Simulation summary

| Compound | Symmetry | System | Functional | Remark | Result |
|---|---|---|---|---|---|
| AlOs | Pm-3m | freestanding 1.17-nm-diameter nanowire oriented along the [100] direction, 24 atoms per unit cell, composition Al12Os12 | RPBE on rescaled r2SCAN geometries | functionals differ widely on its moments | highest atom-resolved magnetic moment 0.22 Bohr magnetons; lowest site magnetic moment (largest moment taken as positive) -0.21 Bohr magnetons; summed site magnetic moments Σm_i per 24-atom cell 0.24 Bohr magnetons |
| wurtzite Al0.67Sc0.33N(0001) film sandwiched between Ti-terminated TiN(111) electrodes under short-circuit conditions | - | 8 cation planes thick, ordered alloy with zigzag chains of the rarer cation, rock-salt TiN strained to fit the film, single domain, with 1/3 F added for each outermost cation at its top interface, polarized away from the top interface | PBEsol with a finer k-mesh on r2SCAN+rVV10 geometries | the same calculation in HSE06 missed its lab check; the electrode is strained by up to 5.6%; an interface reacted; a band edge is near the Fermi level in r2SCAN+rVV10, so carriers may spill into the film | E_C − E_F at the interface that the polarisation points away from 0.09 eV; φ_Bn at the interface where P points from the film into the electrode 1.53 eV; Φ_p (P pointing away from the interface) 2.72 eV; hole SBH at the interface on the head side of the polarization vector 1.28 eV |
| the reaction CH3CH2I* → C2H5* + I* on Mo(110) precovered with 2.3 (EtCp) per nm² | - | 1.75 nm² cell | harmonic transition-state theory on optB88-vdW//rev-vdW-DF2 | the same calculation in rev-vdW-DF2 missed its lab check on clean surfaces' barriers; the barrier may be too high, as the path starts above the reactants' lowest state; the barrier may be too low, as DFT didn't follow the whole path; any barrier to entering the layer is left out | log10(reaction probability per collision from the gas) at 300 °C, site blocking by the layer ignored 0.0 |
| C | Fd-3m | Be on C's site next to a vacancy of C, charge -1, spin 1/2, about Cs symmetry, nucleus: C with 3 C at 1.51 to 1.53 Å, 2.69 Å from the atom with the most spin, mean of 2 alike | r2SCAN on HSE06 geometries | in a test radical the isotropic part was over 25% off the all-electron value | isotropic HFCC for ¹³C 94.4 MHz; dipolar part of the ¹³C hyperfine interaction, (A∥ − A_iso)/2 16.6 MHz |
| TS1 for Si–N bond cleavage in SiF3–NHSi(NH2)3 (silicon nitride cluster model) by OH⁻ in water | - | 3 further explicit waters, etchant at 1 mol/L, associative path; at this point: Si-O forms and H transfer | ωB97M-V/SMD//B3LYP-D4 | - | Wiberg bond order (WBO) of the silicon–nitrogen bond to the leaving group 0.87; q_IAO(central Si) 2.04 e; charge of the departing N atom in the intrinsic atomic orbital basis -1.21 e; Wiberg bond order (WBO) of the forming silicon–oxygen bond 0.10 |
| Al3Ru2 | I4/mmm | Be_{Ru} center, rich limits from the elemental reference phases or the onset of spontaneous vacancy formation, neglecting secondary compound phases | r2SCAN | not checked against measurements | Be impurity formation energy in the Ru-rich limit, referenced to bulk Be 1.97 eV; Be impurity formation energy in the Al-rich limit, referenced to bulk Be 0.05 eV |
| 4H-silicon carbide | - | Ga_{Si}-C_{Si} pair, 4H polytype, charge 0, spin 1/2, on the hexagonal site of Si and the quasi-cubic site of Si, about Cs symmetry, nucleus: Ga with 4 C at 1.97 to 2.20 Å, part of the defect, 2.2 Å from the atom with the most spin | HSE06 | the isotropic part lacks core polarization | gallium-69 hyperfine parameter along the principal axis of weakest coupling -108 MHz; gallium-69 hyperfine parameter along the principal axis of second-strongest coupling -212 MHz; ⁶⁹Ga principal hyperfine coupling constant (largest in magnitude) -214 MHz |
| amorphous In-Ga oxide (In:Ga = 3:1) | - | Ga atom (bonded to 5 O at 1.90 to 2.10 Å), defect-free, quenched sample 8 | LAK on r2SCAN geometries | such values missed their lab check; a learned potential made the glass | ⁷¹Ga C_Q 17.6 MHz |
| third intermediate in the aqueous cleavage of the Si-N bond of Si(NH2)(OH)2-NH2 (a cluster model of silicon nitride) by OH⁻ with N(CH3)4⁺ | - | 3 further explicit waters, etchant at 1 mol/L, its parts already together, associative path; at this point: adduct | ωB97M-V/SMD//B3LYP-D4 | - | Wiberg bond order (WBO) of the silicon–nitrogen bond to the leaving group 0.36; q_IAO(central Si) 1.81 e; charge of the departing N atom in the intrinsic atomic orbital basis -0.76 e |
| AlFI2/NiAl(100) (Al-terminated) | - | - | r2SCAN+rVV10//rev-vdW-DF2 | the same calculation in rev-vdW-DF2 missed its lab check on binding energies | harmonic Gibbs free energy of adsorption at 10 Pa and 200 °C -1.82 eV; harmonic Gibbs free energy of adsorption at 10 Pa and 300 °C -1.55 eV; harmonic Gibbs free energy of adsorption at 10 Pa and 400 °C -1.29 eV |
| gallium arsenide | - | V_{As}-C_{As} pair, N↑ − N↓ equivalent to 1 μB at q = +1 and 0 μB at q = 0 | HSE06 | one charge is never the lowest (negative U) | (0/+1) donor level above the valence band 0.07 eV; (0/+1) donor level below the conduction band 1.28 eV |
| Hg-doped InAs (F-43m, 2.8×10²⁰ cm⁻³, 1.56% of In sites substituted) | - | neutral dopants in a periodic supercell, lattice constants fixed at the undoped r2SCAN+rVV10 values, without SOC | LAK on r2SCAN geometries | not checked against measurements | host-core-aligned shift of the valence band maximum (VBM) with doping 0.077 eV; unfolded weight at the valence band edge E_v 90 %; fraction of the valence band edge state on mercury 3.3 %; host-core-aligned shift of the conduction band minimum (CBM) with doping 0.015 eV; conduction-band-edge spectral weight after doping 100 %; percentage contribution of mercury to the conduction band minimum (CBM) 0.7 % |
| substrate-free ZrO2 film with a thickness of 6 cation layers, cut parallel to the (001) plane of the polar Pca21 crystal | - | polar axis along c, 1×2 cell, OH⁻ added to the positive face and H⁺ to the negative face, 3 of each per 53 Å² cell | LDA on r2SCAN+rVV10 geometries | not checked against measurements; includes the effect of the field from its faces' net charge; rough, as the bare film leaves this phase | ΔE per surface charge pair added by H2O uptake, vs. the bare slab (negative if favorable) -2.021 eV |
| reaction of Si(OH)3-OPO(OH)2 (phosphosilicate glass model cluster) with H2F3⁻ in water to break the Si–O bond | - | 1 M etchant, 3 more waters treated explicitly, associative channel | B3LYP-D4/C-PCM | this method missed its lab check | ΔG(lower → upper point) at T = 25 °C using the barrier-determining pair from ωB97M-V 49.7 kJ/mol |
| reaction cyclo[CH2CH2CH2CHCHCH]* → chd* + H* on Al/Ru-terminated RuAl(110) | - | chd: 1,3-cyclohexadiene | r2SCAN+rVV10//rev-vdW-DF2 | not checked against measurements; the slab's lower magnetic state isn't used | ΔE_r (each adsorbed species calculated separately) -0.38 eV |
| GaN(10-10) slab with a single H adsorbed on every top-layer N and a single NH2 on every top-layer Ga | - | band of the symmetric C-H stretch of CH3 bonded to Si (3 modes per cell) at the reacting site after the step N-H* + SiMe3(NMe2) → N-SiMe3* + HNMe2, 1.0 nm² supercell | rev-vdW-DF2 | not checked against measurements; the product may have lower forms | IR intensity per cell from the dynamic dipole normal to the surface 4.7 km/mol |